DFT results

intermetallic FeCoPt6 (space group No. 225) by PBEsol+SOC → density of states within about 0.4 eV of the Fermi energy 1.234 states/eV per atom, maximum local spin moment 3.161 μ_B, highest atom-resolved orbital moment m_L in absolute value 0.086 μ_B